First-principles data

crystal  symmetry  method  result
Ca2PtGa3  Cm  r2SCAN  plasma frequency 3.98 eV; rms Fermi velocity 6.37 ×10⁵ m/s; resistivity times mean free path 21.4 ×10⁻¹⁶ Ω m²; lowest plasma frequency 2.87 eV; highest plasma frequency 4.59 eV; resistivity times mean free path along best axis 15.5 ×10⁻¹⁶ Ω m²
Sc3FeSn3  C2/m  r2SCAN  volume 22.0 Å³/atom
Y4Pd12Ga  Im-3m  r2SCAN  absorption of a small sphere in water (400 to 700 nm) 13 μm²/μm³; absorption of a small sphere in water (700 to 1350 nm) 3.8 μm²/μm³
Rb3Sc2USe6  C2/m  r²SCAN+rVV10  electrons per atom (filled shells, Rb 4p) 6.0; band centre from the valence band top (filled shells, Rb 4p) -12.55 eV; electrons per atom (filled shells, Sc 3d) 1.6; electrons per atom (filled shells, U 6d) 2.0; electrons per atom (filled shells, U 5f) 3.2; band centre from the valence band top (filled shells, U 5f) -0.29 eV
TaVSe4  C2/m  r²SCAN+rVV10  bulk modulus 37 GPa
C19H30I2N5Rh  P1  r²SCAN+rVV10  mean Bader basin volume (N) 12.1 Å³; mean Bader basin volume (H) 6.7 Å³; mean Bader basin volume (Rh) 14.4 Å³; mean Bader basin volume (C) 9.2 Å³; mean Bader basin volume (I) 50.7 Å³
BaAgIn2  R3m  r2SCAN  states at the Fermi level 0.43 per eV per atom
Tl3LaO6  P21/m  r²SCAN shifted to the HSE06 gap  refractive index at 589 nm (at 14° from a) 2.59; refractive index at 589 nm (at 33° from c) 2.76; refractive index at 589 nm (along b) 2.76
PrOsPO  P4/nmm  r2SCAN  field gradient Vzz (P) -3.53 ×10²¹ V/m²; field gradient's asymmetry (P) 0.00; field gradient Vzz (O) 0.83 ×10²¹ V/m²; field gradient's asymmetry (O) 0.00; quadrupole coupling size (O) 0.513 MHz; highest NQR line (O) 0.154 MHz
TaRuRhGe  I-4m2  r2SCAN  calculated band gap 0.00 eV
ZrMnCoP2  I-4m2  r2SCAN  shear modulus 122 GPa; Young's modulus 307 GPa; Poisson ratio 0.26; density 6.94 g/cm³; hydrostatic bulk modulus 212 GPa; universal anisotropy index 0.08
Tl2Ag2ThS4  C2/m  r²SCAN+rVV10  electrons per atom (filled shells, Th 5f) 0.7; band centre from the valence band top (filled shells, Th 5f) -1.45 eV; electrons per atom (filled shells, S 3p) 4.6; band centre from the valence band top (filled shells, S 3p) -2.26 eV